At the DFT-PBEsol level, CdAg3 (P-6m2) shows a resistivity times mean free path, ρλ (along c) of 9.060 10⁻¹⁶ Ω m².

At the DFT-PBEsol level, hexagonal AgTi (No. 187) shows a resistivity times mean free path, ρλ (along c) of 37.97 10⁻¹⁶ Ω m².